Relaxed structures from a DFT study of As on N's site at the perfect basal screw dislocation in GaN (P63mc)

They can include metastable forms and reference structures, such as a clean host or a free molecule. Learned potentials proposed many of the starting structures, and made any amorphous part.

The defect in the perfect supercell (AsGa288N287, charge -2), relaxed in r2SCAN:
576
Lattice="16.5425 -15.5511 0 16.5425 15.5511 0 0 0 12.7345" pbc="T T T"
N 20.233 -10.979 0
Ga 18.381 -10.37 0.003
N 12.862 -8.407 0
N 18.381 -8.415 0.001
N 23.896 -8.414 0
Ga 9.189 -7.777 0
Ga 14.703 -7.775 0.002
Ga 20.219 -7.774 -0.001
N 9.191 -5.825 0
N 14.704 -5.822 0.001
N 20.218 -5.822 0
N 25.732 -5.826 0
Ga 7.353 -5.188 0
Ga 12.866 -5.185 0
Ga 18.38 -5.185 0.001
Ga 23.895 -5.185 0
N 7.354 -3.234 0.002
N 12.868 -3.233 0
N 18.38 -3.233 0
N 23.89 -3.233 -0.001
Ga 9.193 -2.595 0.001
Ga 14.705 -2.596 0
Ga 20.217 -2.596 0
Ga 25.727 -2.596 -0.001
N 9.2 -0.642 0.001
N 14.707 -0.643 0.001
N 20.216 -0.643 0
Ga 7.364 -0.003 0.001
Ga 12.87 -0.005 0.001
Ga 18.379 -0.007 0
Ga 23.884 -0.005 -0.001
N 12.868 1.947 0
N 18.379 1.946 0
N 23.889 1.948 -0.001
N 7.358 1.952 -0.001
Ga 9.196 2.589 0
Ga 14.705 2.583 0
Ga 20.217 2.583 -0.001
Ga 25.725 2.59 -0.001
N 9.194 4.542 0
N 14.703 4.535 0
N 20.219 4.535 -0.001
N 25.73 4.543 0
Ga 7.357 5.185 0
Ga 12.864 5.172 0
Ga 18.381 5.17 -0.001
Ga 23.892 5.179 0
N 12.859 7.123 -0.001
N 23.895 7.132 0
Ga 20.23 7.747 -0.001
Ga 9.192 7.773 0
Ga 14.695 12.95 0.007
N 15.563 -13.52 1.592
Ga 17.461 -12.993 1.592
N 11.943 -11.002 1.592
N 17.461 -11.022 1.592
Ga 15.624 -10.372 1.592
Ga 21.15 -10.349 1.592
N 10.107 -8.415 1.592
N 15.624 -8.415 1.592
N 21.142 -8.402 1.592
Ga 11.943 -7.772 1.592
Ga 17.461 -7.776 1.592
Ga 22.98 -7.771 1.592
N 6.436 -5.827 1.592
N 11.947 -5.821 1.592
N 17.461 -5.823 1.592
N 22.977 -5.82 1.592
Ga 10.109 -5.185 1.592
Ga 15.623 -5.185 1.592
Ga 21.137 -5.186 1.592
Ga 26.65 -5.188 1.592
N 4.59 -3.234 1.592
N 10.111 -3.233 1.592
N 15.624 -3.233 1.592
N 21.135 -3.233 1.592
N 26.644 -3.235 1.592
Ga 6.431 -2.593 1.592
Ga 11.949 -2.596 1.592
Ga 17.461 -2.596 1.592
Ga 22.972 -2.596 1.592
Ga 28.481 -2.596 1.592
As 0.914 -0.666 1.592
N 6.442 -0.638 1.592
N 11.953 -0.643 1.592
N 17.462 -0.644 1.592
N 22.969 -0.643 1.592
N 28.462 -0.639 1.592
Ga 4.599 0.003 1.592
Ga 10.116 -0.004 1.592
Ga 15.625 -0.006 1.592
Ga 21.133 -0.006 1.592
Ga 26.628 -0.002 1.592
Ga 31.878 0.104 1.592
N 10.112 1.949 1.592
N 15.624 1.946 1.592
N 21.135 1.947 1.592
N 4.598 1.96 1.592
N 26.641 1.952 1.592
Ga 6.441 2.591 1.592
Ga 11.95 2.585 1.592
Ga 17.461 2.582 1.592
Ga 22.973 2.585 1.592
Ga 28.477 2.596 1.592
N 6.439 4.546 1.592
N 11.947 4.536 1.592
N 17.462 4.535 1.592
N 22.978 4.536 1.592
Ga 10.111 5.18 1.592
Ga 15.623 5.17 1.592
Ga 21.14 5.167 1.592
Ga 26.647 5.184 1.592
N 10.108 7.132 1.592
N 15.619 7.124 1.592
N 21.144 7.116 1.592
Ga 11.947 7.767 1.592
Ga 17.462 7.751 1.592
Ga 22.977 7.77 1.592
N 11.945 9.72 1.592
N 17.461 9.709 1.592
Ga 15.585 10.287 1.592
Ga 21.139 10.357 1.592
N 15.565 12.219 1.592
Ga 17.462 12.62 1.592
N 18.413 -13.52 3.231
Ga 14.678 -12.923 3.205
N 14.695 -10.98 3.194
N 20.233 -10.979 3.185
Ga 12.856 -10.357 3.186
Ga 18.381 -10.37 3.181
N 12.862 -8.407 3.183
N 18.381 -8.415 3.183
N 23.896 -8.414 3.184
Ga 9.189 -7.777 3.184
Ga 14.703 -7.775 3.182
Ga 20.219 -7.774 3.185
N 9.191 -5.825 3.184
N 14.704 -5.822 3.183
N 20.218 -5.822 3.184
N 25.732 -5.826 3.184
Ga 7.353 -5.188 3.184
Ga 12.866 -5.185 3.184
Ga 18.38 -5.185 3.183
Ga 23.895 -5.185 3.184
N 7.354 -3.234 3.182
N 12.868 -3.233 3.183
N 18.38 -3.233 3.183
N 23.89 -3.233 3.184
N 29.396 -3.239 3.186
Ga 3.677 -2.602 3.193
Ga 9.193 -2.595 3.183
Ga 14.705 -2.596 3.183
Ga 20.217 -2.596 3.183
Ga 25.727 -2.596 3.185
N 3.761 -0.641 3.237
N 9.2 -0.642 3.183
N 14.707 -0.643 3.184
N 20.216 -0.643 3.184
N 25.719 -0.642 3.187
N 31.153 -0.641 3.225
Ga 7.364 -0.003 3.183
Ga 12.87 -0.005 3.183
Ga 18.379 -0.007 3.184
Ga 23.884 -0.005 3.185
Ga 29.337 0.003 3.213
N 12.868 1.947 3.183
N 18.379 1.946 3.183
N 23.889 1.948 3.184
N 7.358 1.952 3.185
N 29.388 1.959 3.19
Ga 3.709 2.629 3.192
Ga 9.196 2.589 3.184
Ga 14.705 2.583 3.183
Ga 20.217 2.583 3.184
Ga 25.725 2.59 3.185
N 9.194 4.542 3.185
N 14.703 4.535 3.184
N 20.219 4.535 3.185
N 25.73 4.543 3.184
Ga 7.357 5.185 3.184
Ga 12.864 5.172 3.184
Ga 18.381 5.17 3.185
Ga 23.892 5.179 3.184
N 12.859 7.123 3.185
N 18.383 7.123 3.186
N 23.895 7.132 3.184
Ga 14.698 7.748 3.192
Ga 20.23 7.747 3.185
Ga 9.192 7.773 3.184
N 14.69 9.694 3.201
N 20.242 9.693 3.186
Ga 18.401 10.286 3.216
Ga 12.86 10.359 3.187
N 18.412 12.218 3.231
Ga 14.695 12.95 3.177
Ga 1.983 0.104 3.421
N 15.624 -13.591 4.772
Ga 17.455 -12.921 4.801
N 11.941 -11.003 4.778
N 17.456 -10.979 4.785
Ga 21.146 -10.355 4.781
Ga 15.617 -10.349 4.783
N 10.108 -8.415 4.776
N 15.622 -8.402 4.778
N 21.141 -8.406 4.778
Ga 11.945 -7.774 4.777
Ga 17.463 -7.774 4.774
Ga 22.979 -7.773 4.776
N 6.44 -5.829 4.778
N 11.948 -5.822 4.776
N 17.462 -5.822 4.775
N 22.976 -5.822 4.776
Ga 10.11 -5.186 4.776
Ga 15.623 -5.186 4.775
Ga 21.137 -5.185 4.775
Ga 26.648 -5.188 4.777
N 4.607 -3.24 4.781
N 10.112 -3.234 4.774
N 15.624 -3.234 4.775
N 21.135 -3.233 4.775
N 26.643 -3.236 4.777
Ga 6.444 -2.599 4.779
Ga 11.95 -2.595 4.775
Ga 17.461 -2.596 4.775
Ga 22.973 -2.595 4.776
Ga 28.48 -2.598 4.779
N 6.479 -0.646 4.791
N 11.954 -0.643 4.775
N 17.461 -0.644 4.775
N 22.969 -0.643 4.777
N 28.449 -0.645 4.8
Ga 4.661 0.004 4.813
Ga 10.118 -0.004 4.774
Ga 15.625 -0.006 4.775
Ga 21.133 -0.006 4.776
Ga 26.623 -0.001 4.786
Ga 32.165 0.002 4.771
N 10.114 1.95 4.775
N 15.624 1.946 4.775
N 21.135 1.947 4.776
N 4.614 1.96 4.784
N 26.639 1.952 4.778
Ga 6.45 2.597 4.78
Ga 11.951 2.586 4.776
Ga 17.462 2.582 4.776
Ga 22.972 2.586 4.776
Ga 28.475 2.596 4.782
N 6.44 4.549 4.778
N 11.949 4.538 4.777
N 17.462 4.534 4.777
N 22.976 4.538 4.776
Ga 10.112 5.181 4.776
Ga 15.622 5.167 4.778
Ga 21.138 5.171 4.778
Ga 26.646 5.184 4.777
N 10.109 7.133 4.776
N 15.62 7.115 4.781
N 21.142 7.122 4.78
Ga 17.457 7.747 4.784
Ga 11.946 7.77 4.777
Ga 22.978 7.769 4.777
N 11.943 9.723 4.779
N 17.453 9.693 4.794
Ga 15.624 10.358 4.775
Ga 21.145 10.358 4.779
N 15.627 12.318 4.768
Ga 17.472 12.949 4.775
N 0.926 -0.642 4.859
N 18.388 -13.59 6.376
Ga 14.7 -12.96 6.369
N 14.701 -11.005 6.369
N 20.221 -10.999 6.368
Ga 12.863 -10.367 6.369
Ga 18.384 -10.353 6.372
N 12.866 -8.414 6.367
N 18.383 -8.404 6.369
N 23.897 -8.413 6.368
Ga 9.19 -7.778 6.368
Ga 14.702 -7.77 6.369
Ga 20.221 -7.77 6.369
N 9.194 -5.826 6.368
N 14.704 -5.82 6.368
N 20.219 -5.819 6.368
N 25.731 -5.825 6.369
Ga 7.357 -5.189 6.369
Ga 12.866 -5.184 6.367
Ga 18.38 -5.184 6.367
Ga 23.894 -5.185 6.368
N 7.362 -3.237 6.37
N 12.868 -3.233 6.366
N 18.379 -3.232 6.367
N 23.89 -3.234 6.368
N 29.409 -3.233 6.366
Ga 3.682 -2.598 6.369
Ga 9.198 -2.596 6.369
Ga 14.706 -2.596 6.366
Ga 20.216 -2.596 6.367
Ga 25.727 -2.596 6.369
N 3.693 -0.639 6.377
N 9.213 -0.643 6.372
N 14.709 -0.644 6.367
N 20.214 -0.644 6.367
N 25.715 -0.643 6.375
N 31.241 -0.638 6.366
Ga 1.85 0.005 6.415
Ga 7.383 -0.001 6.377
Ga 12.873 -0.005 6.366
Ga 18.378 -0.006 6.367
Ga 23.882 -0.004 6.371
Ga 29.401 -0.003 6.37
N 12.869 1.947 6.367
N 18.379 1.945 6.367
N 23.888 1.949 6.369
N 7.366 1.953 6.371
N 29.404 1.952 6.367
Ga 3.685 2.599 6.37
Ga 9.201 2.592 6.369
Ga 14.706 2.583 6.368
Ga 20.216 2.583 6.368
Ga 25.724 2.59 6.37
N 9.195 4.544 6.369
N 14.704 4.535 6.37
N 20.219 4.534 6.369
N 25.729 4.543 6.369
Ga 7.359 5.186 6.369
Ga 12.868 5.179 6.367
Ga 18.381 5.17 6.37
Ga 23.892 5.179 6.368
N 12.866 7.132 6.368
N 18.384 7.12 6.372
N 23.896 7.132 6.368
Ga 9.192 7.774 6.368
Ga 14.704 7.769 6.368
Ga 20.22 7.765 6.368
N 14.704 9.724 6.368
N 20.221 9.718 6.368
Ga 12.866 10.364 6.367
Ga 18.383 10.357 6.371
N 18.387 12.309 6.371
Ga 14.706 12.959 6.364
N 15.625 -13.597 7.959
Ga 17.461 -12.947 7.959
N 11.944 -11.008 7.959
N 17.461 -10.996 7.959
Ga 15.621 -10.364 7.959
Ga 21.143 -10.363 7.959
N 10.11 -8.417 7.959
N 15.623 -8.411 7.959
N 21.14 -8.411 7.959
Ga 11.947 -7.777 7.959
Ga 17.46 -7.77 7.959
Ga 22.978 -7.775 7.959
N 6.436 -5.829 7.959
N 11.95 -5.824 7.959
N 17.46 -5.819 7.959
N 22.974 -5.823 7.959
Ga 10.112 -5.187 7.959
Ga 15.623 -5.182 7.959
Ga 21.137 -5.183 7.959
Ga 26.652 -5.186 7.959
N 4.604 -3.237 7.959
N 10.117 -3.236 7.959
N 15.623 -3.231 7.959
N 21.134 -3.232 7.959
N 26.65 -3.233 7.959
Ga 6.442 -2.597 7.959
Ga 11.953 -2.595 7.959
Ga 17.461 -2.595 7.959
Ga 22.971 -2.595 7.959
Ga 28.49 -2.595 7.959
N 0.912 -0.649 7.959
N 6.453 -0.642 7.959
N 11.961 -0.643 7.959
N 17.461 -0.644 7.959
N 22.964 -0.643 7.959
N 28.482 -0.641 7.959
Ga 4.618 0.001 7.959
Ga 10.129 -0.002 7.959
Ga 15.624 -0.007 7.959
Ga 21.13 -0.006 7.959
Ga 26.644 -0.004 7.959
Ga 32.161 -0.003 7.959
N 15.623 1.945 7.959
N 21.133 1.946 7.959
N 4.606 1.955 7.959
N 10.119 1.951 7.959
N 26.647 1.95 7.959
Ga 6.444 2.594 7.959
Ga 11.955 2.589 7.959
Ga 17.46 2.582 7.959
Ga 22.969 2.588 7.959
Ga 28.485 2.59 7.959
N 6.438 4.547 7.959
N 11.951 4.541 7.959
N 17.46 4.534 7.959
N 22.974 4.54 7.959
Ga 10.114 5.183 7.959
Ga 15.624 5.176 7.959
Ga 21.137 5.176 7.959
Ga 26.649 5.182 7.959
N 10.111 7.135 7.959
N 15.623 7.129 7.959
N 21.139 7.128 7.959
Ga 11.949 7.773 7.959
Ga 17.462 7.766 7.959
Ga 22.976 7.77 7.959
N 11.947 9.726 7.959
N 17.461 9.719 7.959
Ga 15.624 10.363 7.959
Ga 21.14 10.361 7.959
N 15.623 12.318 7.959
Ga 17.464 12.949 7.959
N 18.388 -13.59 9.542
Ga 14.7 -12.96 9.549
N 14.701 -11.005 9.549
Ga 12.863 -10.367 9.55
Ga 18.384 -10.353 9.547
N 18.383 -8.404 9.549
Ga 14.702 -7.77 9.549
Ga 20.221 -7.77 9.549
N 25.731 -5.825 9.55
Ga 7.357 -5.189 9.549
N 7.362 -3.237 9.548
N 23.89 -3.234 9.55
Ga 3.682 -2.598 9.549
Ga 9.198 -2.596 9.55
Ga 25.727 -2.596 9.549
N 3.692 -0.639 9.541
N 9.213 -0.643 9.547
N 25.715 -0.643 9.543
Ga 1.85 0.005 9.504
Ga 7.383 -0.001 9.542
Ga 23.882 -0.004 9.547
Ga 29.401 -0.003 9.549
N 23.888 1.949 9.549
N 7.366 1.953 9.547
Ga 3.685 2.599 9.548
Ga 9.201 2.592 9.549
Ga 25.724 2.59 9.548
N 14.704 4.535 9.549
N 20.219 4.534 9.55
N 25.729 4.543 9.55
Ga 7.359 5.186 9.55
Ga 18.381 5.17 9.549
N 18.384 7.12 9.546
N 23.896 7.132 9.55
Ga 14.704 7.77 9.55
Ga 18.383 10.357 9.547
N 18.387 12.309 9.546
N 20.221 -10.999 9.551
N 12.866 -8.414 9.551
N 23.897 -8.413 9.55
Ga 9.19 -7.778 9.55
N 9.194 -5.826 9.55
N 14.704 -5.82 9.55
N 20.219 -5.819 9.551
Ga 12.866 -5.184 9.551
Ga 18.38 -5.184 9.552
Ga 23.894 -5.185 9.55
N 12.868 -3.233 9.552
N 18.379 -3.232 9.551
N 29.409 -3.233 9.551
Ga 14.706 -2.596 9.552
Ga 20.216 -2.596 9.551
N 14.708 -0.644 9.552
N 20.214 -0.644 9.552
N 31.241 -0.638 9.552
Ga 12.873 -0.005 9.552
Ga 18.378 -0.006 9.551
N 12.869 1.947 9.551
N 18.379 1.945 9.55
N 29.404 1.952 9.551
Ga 14.706 2.583 9.55
Ga 20.216 2.583 9.55
N 9.195 4.544 9.55
Ga 12.868 5.179 9.551
Ga 23.892 5.179 9.55
N 12.866 7.132 9.55
Ga 9.192 7.774 9.55
Ga 20.22 7.765 9.55
N 14.704 9.724 9.55
N 20.221 9.718 9.551
Ga 12.866 10.364 9.551
Ga 14.706 12.959 9.554
N 15.624 -13.591 11.145
Ga 17.455 -12.921 11.117
N 11.941 -11.003 11.14
N 17.456 -10.979 11.134
Ga 21.146 -10.355 11.138
Ga 15.617 -10.349 11.135
N 10.108 -8.415 11.142
N 15.622 -8.402 11.14
N 21.141 -8.406 11.14
Ga 11.945 -7.774 11.141
Ga 17.463 -7.774 11.144
Ga 22.979 -7.773 11.142
N 6.44 -5.829 11.141
N 11.948 -5.822 11.142
N 17.462 -5.822 11.143
N 22.976 -5.822 11.143
Ga 10.11 -5.186 11.143
Ga 15.623 -5.186 11.144
Ga 21.137 -5.185 11.143
Ga 26.648 -5.188 11.141
N 4.607 -3.24 11.137
N 10.112 -3.234 11.144
N 15.624 -3.234 11.143
N 21.135 -3.233 11.143
N 26.643 -3.236 11.141
Ga 6.444 -2.599 11.139
Ga 11.95 -2.595 11.143
Ga 17.461 -2.596 11.143
Ga 22.973 -2.595 11.142
Ga 28.48 -2.598 11.139
N 0.926 -0.642 11.059
N 6.479 -0.646 11.127
N 11.954 -0.643 11.143
N 17.461 -0.644 11.143
N 22.969 -0.643 11.141
N 28.449 -0.645 11.119
Ga 4.661 0.004 11.106
Ga 10.118 -0.004 11.144
Ga 15.625 -0.006 11.143
Ga 21.133 -0.006 11.142
Ga 26.623 -0.001 11.132
Ga 32.165 0.002 11.147
N 10.114 1.95 11.143
N 15.624 1.946 11.143
N 21.135 1.947 11.142
N 4.614 1.96 11.133
N 26.639 1.952 11.139
Ga 6.45 2.597 11.137
Ga 11.951 2.586 11.142
Ga 17.462 2.582 11.143
Ga 22.972 2.586 11.142
Ga 28.475 2.596 11.136
N 6.44 4.549 11.141
N 11.949 4.538 11.141
N 17.462 4.534 11.142
N 22.976 4.538 11.142
Ga 10.112 5.181 11.143
Ga 15.622 5.167 11.14
Ga 21.138 5.171 11.14
Ga 26.646 5.184 11.141
N 10.109 7.133 11.142
N 15.62 7.115 11.137
N 21.142 7.122 11.137
Ga 17.457 7.747 11.134
Ga 11.946 7.77 11.141
Ga 22.978 7.769 11.141
N 11.943 9.723 11.139
N 17.453 9.693 11.125
Ga 15.624 10.358 11.143
Ga 21.145 10.358 11.139
N 15.627 12.318 11.15
Ga 17.472 12.949 11.143
Ga 1.983 0.103 12.498
N 18.413 -13.52 12.686
Ga 14.678 -12.923 12.713
N 14.695 -10.98 12.725
Ga 12.856 -10.357 12.733
N 29.396 -3.239 12.732
Ga 3.677 -2.602 12.725
N 3.761 -0.641 12.682
N 25.719 -0.642 12.732
N 31.153 -0.641 12.693
Ga 29.337 0.003 12.705
N 29.388 1.959 12.728
Ga 3.709 2.629 12.726
N 18.383 7.123 12.731
Ga 14.698 7.748 12.726
N 14.69 9.694 12.717
N 20.242 9.693 12.732
Ga 18.401 10.286 12.702
Ga 12.859 10.359 12.732
N 18.412 12.218 12.686
